Calculated properties

| Crystal | Symmetry | Case | Theory | Result |
|---|---|---|---|---|
| In2SnSr | P4/mmm, No. 123 | - | DFT (r2SCAN) | total solar absorptance of a smooth, flat surface 20 %; −ε1/ε2 at 532 nm 1.32; optical reflectance for 532 nm light 76 %; luminous transmittance in daylight (10 nm film) 25 %; variation of reflectance R with polarisation at 532 nm 1 points |
| SrP | Immm | gap: own, wavelength: 589, thickness: 500 | DFT (r2SCAN) | optical anisotropy Δn (589 nm) 0.532 |
| AlIr2Mg | Fm-3m, No. 225 | - | DFT (r2SCAN) | density ρ 13.02 g/cm^3; energy of cohesion 5.65 eV/atom; DOS(EF) 0.235 per eV per atom |
| Cl2KTl | P4/mmm, No. 123 | - | r²SCAN+rVV10 | formation energy from the elements -1.73 eV/atom |
| K3TlF4 | Pm-3m | - | derived from a calculation of effective masses (r²SCAN on HSE06's structure, without spin-orbit coupling) | r2SCAN ratio of the larger to the smaller of the average electron and hole effective masses 1.19 |
| cubic perovskite Cl3CsSr | - | - | hybrid DFT (HSE06) | calculated lowest direct bandgap 6.60 eV |
| BiHgKSe3 | Cmcm, No. 63 | - | r²SCAN+rVV10 | V/N 28.7 Å³/atom |
| Br4Ge2Te3 | P-3m1, No. 164 | - | r²SCAN+D4 | V/N 31.8 Å³/atom |